DFT results

At the DFT-PBEsol level, intermetallic MoCo (P4/mmm) shows a min. optical phonon freq. at Γ (imag. as negative) of 182.1 cm^-1.
According to GLLB-SC, cubic cesium lead bromide has a calculated direct band gap of 2.685 eV.